First-principles data

crystal & symmetry & case & functional & calculated minimum direct band gap [eV] \\
\hline
β-SeO2 & - & (001)-plane biaxial strain: -1.6% & GW (G0W0 from r2SCAN) & 5.912 \\
Na2CuTaS4 & I-42m & - & WC & 1.450 \\
SbAsTe3 & Cm & - & M05-2X & 2.329 \\
Al2InSc2N5 & R-3m & - & r2SCAN0 & 3.889 \\